With rev-vdW-DF2, we obtain for Si₂H₆* + Br* → SiH₃SiH₂* + HBr* on the Si-terminated (101̄1) surface of hexagonal MoSi₂ a breaking Si-H bond distance at the TS of 1.85 Å, a hydrogen-bromine distance in the activated complex (bond being formed) of 1.76 Å, a magnitude of the imaginary frequency at the transition state in the rigid-slab approximation of 632 cm⁻¹, a transition-state net Bader charge of the adsorbate of -0.26 e and a change in forward activation energy on including zero-point energy of -0.12 eV. Calculations on SiH₂OC(CH₃)(CHC(CH₃)(O))* → SiHOC(CH₃)(CHC(CH₃)(O))* + H* on Ni(111) with rev-vdW-DF2 yield a breaking Si-H bond distance at the TS of 1.97 Å, a magnitude of the imaginary frequency at the transition state in the rigid-slab approximation of 369 cm⁻¹, a transition-state net Bader charge of the adsorbate of -0.26 e and a change in forward activation energy on including zero-point energy of -0.04 eV. Calculations on the reaction SiHCH2CHCH2* → SiCH2CHCH2* + H* on Co/Si-terminated CoSi(100) with rev-vdW-DF2 yield a breaking Si-H bond distance at the TS of 2.25 Å, a magnitude of the imaginary frequency at the transition state in the rigid-slab approximation of 293 cm⁻¹, a transition-state net Bader charge of the adsorbate of 0.12 e and a change in forward activation energy on including zero-point energy of -0.04 eV. Calculations on SiHCl₃* dissociation into SiCl₃* and H* on Si-terminated CoSi₂(111) with 9.0 preadsorbed Cl atoms per nm² (surface cell area 1.12 nm²) with rev-vdW-DF2 (remark: the barrier may be too high, as the path starts above the reactants' lowest state; the surface itself rearranges; the layer rearranges into a higher form than its reference, and a lower one may exist; may include a further rebuilding of the surface) yield a breaking Si-H bond distance at the TS of 1.73 Å, a magnitude of the imaginary frequency at the transition state in the rigid-slab approximation of 114 cm⁻¹, a transition-state net Bader charge of the adsorbate of -0.04 e and a change in forward activation energy on including zero-point energy of -0.06 eV. Calculations on the elementary step SiH₄(ads) + Br(ads) → SiH₃(ads) + HBr(ads) on the Si-terminated (110) surface of Mo₃Si with rev-vdW-DF2 yield a breaking Si-H bond distance at the TS of 2.14 Å, a hydrogen-bromine distance in the activated complex (bond being formed) of 1.60 Å, a magnitude of the imaginary frequency at the transition state in the rigid-slab approximation of 104 cm⁻¹, a transition-state net Bader charge of the adsorbate of -0.47 e and a change in forward activation energy on including zero-point energy of -0.10 eV. Calculations on the splitting of adsorbed SiH₂ into adsorbed SiH and one hydrogen adatom on the silicon-terminated (210) face of HfSi (axis lengths b < c < a) with rev-vdW-DF2 yield a breaking Si-H bond distance at the TS of 2.15 Å, a magnitude of the imaginary frequency at the transition state in the rigid-slab approximation of 739 cm⁻¹, a transition-state net Bader charge of the adsorbate of -0.72 e and a change in forward activation energy on including zero-point energy of -0.09 eV. With rev-vdW-DF2, we obtain for SiH₃* dissociation to SiH₂* + H* at the (101̄1) surface of ruthenium a breaking Si-H bond distance at the TS of 2.25 Å, a magnitude of the imaginary frequency at the transition state in the rigid-slab approximation of 360 cm⁻¹ and a transition-state net Bader charge of the adsorbate of 0.23 e. With rev-vdW-DF2, we obtain for the elementary step Si₂H₆(ads) + F(ads) → SiH₃SiH₂(ads) + HF(ads) on the Si-terminated (101̄2) surface of TaSi₂ (remark: a lower path, on which other bonds change too, may exist; a much lower path may exist) a breaking Si-H bond distance at the TS of 1.82 Å, a hydrogen-fluorine distance in the activated complex (bond being formed) of 1.27 Å, a magnitude of the imaginary frequency at the transition state in the rigid-slab approximation of 935 cm⁻¹, a transition-state net Bader charge of the adsorbate of -0.44 e and a change in forward activation energy on including zero-point energy of -0.08 eV. Calculations on the reaction SiHN(C(CH3)(NCH(CH3)2))(CH(CH3)2)* → SiN(C(CH3)(NCH(CH3)2))(CH(CH3)2)* + H* on Ni-terminated δ-Ni2Si(100) (axes b < a < c) with rev-vdW-DF2 (remark: the surface itself rearranges) yield a breaking Si-H bond distance at the TS of 2.75 Å, a magnitude of the imaginary frequency at the transition state in the rigid-slab approximation of 243 cm⁻¹, a transition-state net Bader charge of the adsorbate of 0.12 e and a change in forward activation energy on including zero-point energy of -0.06 eV. Calculations on the reaction SiH₂I* → SiHI* + H* on Ru/Si-terminated CsCl-type RuSi(110) with rev-vdW-DF2 yield a breaking Si-H bond distance at the TS of 1.73 Å, a magnitude of the imaginary frequency at the transition state in the rigid-slab approximation of 39 cm⁻¹, a transition-state net Bader charge of the adsorbate of -0.02 e and a change in forward activation energy on including zero-point energy of -0.07 eV. With rev-vdW-DF2, we obtain for the reaction SiHOCH(CH2N(CH3)2)(CH3)* → SiOCH(CH2N(CH3)2)(CH3)* + H* on Si-terminated NiSi2(111) a breaking Si-H bond distance at the TS of 1.93 Å, a magnitude of the imaginary frequency at the transition state in the rigid-slab approximation of 690 cm⁻¹, a transition-state net Bader charge of the adsorbate of -0.16 e and a change in forward activation energy on including zero-point energy of -0.10 eV. With rev-vdW-DF2, we obtain for SiHCl₂* dissociation to SiCl₂* + H* at the (111) surface of iridium (remark: the saddle is mainly another motion than the bond's breaking) a breaking Si-H bond distance at the TS of 1.51 Å, a magnitude of the imaginary frequency at the transition state in the rigid-slab approximation of 54 cm⁻¹, a transition-state net Bader charge of the adsorbate of 0.42 e and a change in forward activation energy on including zero-point energy of -0.02 eV.